First-principles data

TaW2MoN4 (P-6m2) / PET-OMat-S (machine-learned potential) / formation energy from the elements -0.5 eV/atom
LiLaO2 (P4/nmm) / DFT-PBEsol / average volume per atom 14 Å^3/atom
HfPt3Se8 (C2/m), sheet, 2 layers / r2SCAN+D3(BJ) / calculated direct band gap 0.893 eV
TaWMoP3 (P-6m2), Ag substituting for Mo, 1 in 6 / rev-vdW-DF2 / density of electronic states g(E) within roughly 0.4 eV on either side of the Fermi level 0.411 states/eV per atom
BiNbO4 (P-1), Zn substituting for Bi (6-fold site), 1 in 4 / r2SCAN+D3(BJ)-ATM / energy of substitution 1.5 eV
V3Al (P4/mmm, #123), substitutional titanium on the vanadium site (9-fold site), 1 in 24 / MS-B86bl (remark: doubtful: it includes the strain energy of another functional's geometry) / energy of substitution -0.1 eV
RbTlAu2I4 (I222, #23) / SCAN+rVV10 (remark: doubtful: it includes the strain energy of another functional's geometry) / formation energy from the elements -0.8 eV/atom
ZrTaCSn (P-3m1), (10-10) surface, 11.4 Å film / DFT-HSE06 / calculated band-gap energy 0.0 eV
CaBiSbO4 (Cm, #8) / DFT-r2SCAN / average volume per atom 17 Å^3/atom
(010) Ga6P2As3Sb surface (Cm, #8), 12.0 Å film / DFT-r2SCAN / ionization potential 5.2 eV
ilmenite CdSnO3 (R-3), Zn substituting for Cd, 1 in 8 / r2SCANh / calculated largest energy gap near the Fermi level 2.606 eV / calculated energy gap between occupied and unoccupied states 2.606 eV [expt.: undoped CdSnO3 (ilmenite, R-3): band gap = 3.07 eV]
famatinite Cu3SbS4 (I-42m), Si substituting for S, 1 in 16 / DFT-r2SCAN / density of electronic states g(E) within roughly 0.4 eV on either side of the Fermi level 0.309 states/eV per atom